Simulation summary

* one HF molecule on free-standing graphene with a divacancy whose 4 rim atoms are replaced by O: HSE06-D3(BJ) on r2SCAN+rVV10 geometries (remark: r2SCAN+rVV10 missed its lab check on the few such cases measured; partly strain, at r2SCAN+rVV10's lattice constant) E_TS − E_sheet − E_gas for permeation 3.22 eV, permeation barrier height E(TS) − E(physisorbed) 3.50 eV
* one NH3 molecule on free-standing monolayer h-BN with a six-atom hole (one ring) whose 6 rim atoms each carry one H: RPBE-D3(0) on r2SCAN+rVV10 geometries (remark: r2SCAN+rVV10 missed its lab check on the few such cases measured; the gas bonds to the opening on its way, and may stay there; the molecule can also react with the sheet; partly strain, at r2SCAN+rVV10's lattice constant) E_TS − E_sheet − E_gas for permeation 0.96 eV, permeation barrier height E(TS) − E(physisorbed) 1.19 eV